Calculated properties

When CsRb2BaBi4O12 (space group P4/mmm) is calculated with r2SCAN+rVV10, from the Fermi surface, the mean free-carrier plasma frequency ω_pl is 2.86 eV.
We ran r2SCAN+rVV10, from the Fermi surface on trigonal SnTe2 (space group P-3m1, #164) and found that its mean free-carrier plasma frequency ω_pl is 2.19 eV.